DFT results

## monoclinic WAlS4 in C2/m
r2SCAN meta-GGA results
mean distance d_avg of the 3 nearest atoms from the S site: 2.441 angstrom